DFT results

PdIn (space group Pm-3m), Ca substituting for In, 1 in 16
functional: r²SCAN
remark: doubtful
substitution energy E_sub: -0.62 eV

triclinic In2GaBNP3 (space group P1)
functional: TPSS
remark: doubtful: it includes the strain energy of another functional's geometry
alloy formation enthalpy from the Cm parent compounds Ga3BNP3 and In3BNP3: -5.117 meV per atom

hexagonal AuBi (10-10) surface (space group P63/mmc), thickness t = 4.0 Å
functional: r²SCAN
mean nearest-neighbour (NN) spacing: 2.831 Å
height difference between the highest and lowest nuclei in the film: 1.998 Å
shortest nearest-neighbor distance: 2.790 Å

trigonal dialuminum triselenide (space group P3m1), 2D sheet, 2-layer-thick film
functional: HSE06+D3(BJ)
theoretical smallest valence-to-conduction band gap at the same k-point: 0.628 eV
expt.: bulk Al2Se3 (wurtzite, P63mc): band gap = 3.1 eV (298 K)

rhombohedral B7P2As3Sb2 (space group R3m), Ni incorporated on the B sublattice (next to 1 As and 3 P), 1 of 28 replaced
functional: AM05
remark: doubtful: the moment doesn't fit the electron count, so bands are partly filled on this k-mesh
total magnetic moment per cell: 0.623 Bohr magnetons
maximum spin magnetic moment on a single atom: 0.226 Bohr magnetons

monoclinic RuCo2NiAl4 (space group C2), Mn incorporated on the Ru sublattice, 1 of 4 replaced
functional: r2SCAN+rVV10
average DOS within approximately ±0.4 eV of the Fermi level: 0.321 states/eV per atom
degree of spin polarisation around EF: 24.67 %
total magnetic moment per cell: 7.168 Bohr magnetons
maximum spin magnetic moment on a single atom: 3.210 Bohr magnetons

monoclinic Ba3SrAu4Sn4 (space group C2/m)
functional: PBEsol
average volume per atom: 29.9 Å^3/atom

tetragonal Pt3AuZn2 (space group P4/mmm), neutral Pt monovacancy (next to 4 Pt and 8 Zn), simulation box of 24 atoms
functional: r2SCAN+rVV10
average DOS within approximately ±0.4 eV of the Fermi level: 0.311 states/eV per atom